Simulation summary

[GFN1-xTB (tight binding)] In6PAs5 (Cm), biaxially strained by -1.5% in the (100) plane: energy relative to the unstrained structure = 1.931 meV/atom, mean in-plane normal stress in the tension-positive convention = -0.756 GPa
[PET-OMat-S (machine-learned potential)] ordered Ta0.6Nb0.4Ru (P2/m), [001]–[010] shear strain: +2.25%: energy relative to the unstrained structure = 2.587 meV/atom, tangential stress = 2.279 GPa
[PET-MAD-S 1.6 (machine-learned potential)] Cs2PNO6 (Pm), biaxially strained by -1% in the (100) plane (remark: doubtful: it relaxed to a cell whose proportions differ from the given one's by over 8%): energy relative to the unstrained structure = 0.127 meV/atom, mean in-plane normal stress in the tension-positive convention = -0.102 GPa
[GGA-PBE] AlGaInN3 (Cm), +2% uniaxial strain parallel to [100]: energy relative to the unstrained structure = 3.345 meV/atom, uniaxial stress (+ tensile, − compressive) = 4.310 GPa